Compound & Case & Functional & Remark & Zn 1s XPS binding energy shift (initial-state approximation) referenced to the mean of all Zn sites in the defect-free film [eV] & Zn 1s binding energy shift without final-state effects, relative to the same atom in the absence of the defect [eV] \\
\hline
amorphous InGaZnO4 & Zn atom (neighbours O at 2.02, 2.04, 2.06, 2.18 and 2.19 Å; nearest metal In at 3.01 Å; 2.25 Å from the defect) at interstitial H (charge +1; as a hydroxyl; nearest metals Zn at 2.2 Å, In at 2.6 Å, Ga at 2.7 Å, In at 2.8 Å and Ga at 2.9 Å) & r²SCAN & not checked against measurements; a learned potential made the glass; without the cell's charged background, about 0.2 eV higher per unit of positive charge; with the core hole its sign may differ & 0.38 & 0.25 \\